Simulation summary

The etch step (*Ge)(*GeH)2Ge• + CF3I(g) → (*Ge)(*GeH)2GeI + CF3(g) (the dangling bond taking I from CF3I) on Ge(110) with a single hydrogen atom chemisorbed on each first-layer germanium atom (simulation cell of 1.36 nm²) was studied in HSE06-D3(BJ)//r2SCAN+rVV10 (remark: not checked against measurements), where its pre-reaction adsorption energy (negative = favorable) equals -0.32 eV, its overall reaction energy (isolated reactants to isolated products) equals -0.57 eV, its reaction energy ΔE$_{r}$ (free reactants to adsorbed products, desorption excluded) equals -0.69 eV and its desorption energy of the gas-phase product equals 0.13 eV. Within RPBE//r2SCAN+rVV10, the reaction O-Ti(C5H5)(NMe2)2* + NH3 → O-Ti(C5H5)(NH2)(NMe2)* + HNMe2 (co-reactant's ligand exchange; following O-H* + TiCp(NMe2)3 → O-Ti(C5H5)(NMe2)2* + HNMe2; the grafted Ti is bonded to one O of the surface) on (101) face of α-cristobalite (SiO$_{2}$) bearing 4.9 single silanols (≡Si–OH) per square nanometre (in-plane supercell area of 1.63 nm²) (remark: not checked against measurements) is found to have an adsorption energy prior to reaction (negative values indicate binding) of -0.34 eV, an overall reaction energy ΔE (isolated reactants → isolated products) of -0.18 eV, a reaction energy from separated reactants to separated products at the most favorable site found of -0.46 eV, an energy of reaction with all products still adsorbed, relative to the isolated reactants of 0.50 eV and a gaseous product desorption energy of -0.68 eV. Within HSE06-D3(BJ)//r2SCAN+rVV10, the etch step (*Si)2(*SiBr)SiBr + HF(g) → (*Si)2SiBrF + *SiHBr (HF breaking the Si-Si dimer bond) on Si(100)(2×1) with two Br atoms per dimer (one on each Si) (simulation cell of 1.18 nm²) (remark: not checked against measurements) is found to have a pre-reaction adsorption energy (negative = favorable) of -0.12 eV and a product energy relative to the separated reactants of -0.11 eV. The reaction O-H* + Hf(NEtMe)4 → O-Hf(NEtMe)3* + HNEtMe (first ligand exchange) on hydroxylated m-HfO$_{2}$(-111) with 2.3 terminal OH, 2.3 bridging OH and 2.3 H$_{2}$O per nm² (in-plane supercell area of 1.31 nm²) was studied in rev-vdW-DF2//r2SCAN+rVV10 (remark: not checked against measurements; includes a rearrangement of the surface; other bonds change too), where its adsorption energy prior to reaction (negative values indicate binding) equals -1.23 eV. Within rev-vdW-DF2//r2SCAN+rVV10, the reaction O-H* + Si(OMe)4 → O-Si(OMe)3* + MeOH (first ligand exchange) on hydroxylated α-Al$_{2}$O$_{3}$(0001) slab carrying 15.3 bridging OH groups per square nanometre (in-plane supercell area of 1.37 nm²) (remark: not checked against measurements) is found to have an adsorption energy prior to reaction (negative values indicate binding) of -0.76 eV, an overall reaction energy ΔE (isolated reactants → isolated products) of -0.43 eV, a reaction energy from separated reactants to separated products at the most favorable site found of -0.61 eV, an energy of reaction with all products still adsorbed, relative to the isolated reactants of -1.14 eV and a gaseous product desorption energy of 0.71 eV. The reaction N-H* + WF6 → N-WF5* + HF (first ligand exchange) on β-Si3N4(10-10) with 4.5 NH2 and 4.5 NH per nm² (1.32 nm² cell) was studied in rev-vdW-DF2//r2SCAN+rVV10 (remark: not checked against measurements; includes a rearrangement of the surface; other bonds change too), where its adsorption energy prior to reaction (negative values indicate binding) equals -1.04 eV. Within r2SCAN+rVV10, the ligand transfer F* + Al(CH3)3 → CH3* + AlF(CH3)2, which hands CH3 to a top Hf atom (originally bonded to 6 F; already with 1 CH3 in place of as many F) on HfF$_{4}$(100) facet (surface area of 1.52 nm² per cell) (remark: not checked against measurements) is found to have a pre-reaction adsorption energy, negative for a bound state of -1.20 eV, an energy of the adsorbed products relative to the separated reactants, before desorption of -1.40 eV and an energy of reaction from isolated reactants to desorbed products, with the surface in its most stable structure found of 0.46 eV. Within HSE06-D3(BJ)//r2SCAN+rVV10, the reaction H2(g) + CH3* → H* + CH4(g) (exchange with a surface group; the molecule's H atom bonds to the surface group's C atom, and the rest of the molecule stays on the surface) at a surface In atom at the trench's edge on otherwise clean InAs(001)-β2(2×4) (a neighbouring As bears H, 2.96 nm² cell) (remark: not checked against measurements) is found to have an adsorption energy prior to reaction, negative for binding of -0.12 eV, a reaction energy ΔE, separated reactants → separated products of 0.07 eV, a reaction energy at the most stable site found, from separated reactants to separated products of -0.37 eV, an E(adsorbed products) − E(separated reactants), before desorption of -0.22 eV and a product desorption energy of 0.29 eV. The etch step *AlCl + HCl(g) → *AlCl-Cl + H (on 1 N), where Cl is shared with Al (HCl splitting its H-Cl bond; once the site has reacted with 1 HCl) on uncovered AlN (10-10) crystal face (simulation cell of 0.93 nm²) was studied in HSE06-D3(BJ)//r2SCAN+rVV10 (remark: not checked against measurements), where its pre-reaction adsorption energy (negative = favorable) equals -0.96 eV. The ligand transfer F* + Al(CH3)3 → CH3* + AlF(CH3)2, which hands CH3 to a top In atom (originally bonded to 3 O and 3 F) on fluorinated (111) surface of cubic bixbyite In$_{2}$O$_{3}$, 3.4 F atoms/nm² (surface area of 1.78 nm² per cell) was studied in r2SCAN+rVV10 (remark: not checked against measurements; the reagent may bind far more strongly at the surface's O), where its pre-reaction adsorption energy, negative for a bound state equals -1.78 eV. Within RPBE//r2SCAN+rVV10, the reaction N-H* + Ga(NMe2)3 → N-Ga(NMe2)2* + HNMe2 (first ligand exchange) on GaN(10-10) with full NH$_{2}$ coverage of the surface Ga sites and full H coverage of the surface N sites (one per site) (A = 0.99 nm² per surface cell) (remark: not checked against measurements) is found to have an adsorption energy prior to reaction, negative for binding of 0.62 eV, a reaction energy ΔE, separated reactants → separated products of 1.21 eV, a reaction energy at the most stable site found, from separated reactants to separated products of -0.14 eV, an E(adsorbed products) − E(separated reactants), before desorption of 1.13 eV and a product desorption energy of 0.08 eV.